{"formula": "Al7 La2", "sg": "C2/m", "xc": "DFT (r2SCAN)", "bulk modulus B_0 [GPa]": 71}
{"formula": "Ni1 Pr1 Sn2", "sg": "Cmcm", "xc": "DFT (r2SCAN)", "bulk modulus B_0 [GPa]": 85}
{"formula": "Ga1 Sc4 Te1", "sg": "Pnma", "xc": "r2SCAN+rVV10", "bulk modulus B_0 [GPa]": 73}
{"formula": "Cs3 H1 Se2", "sg": "P21/c", "xc": "r2SCAN+rVV10", "bulk modulus B_0 [GPa]": 11}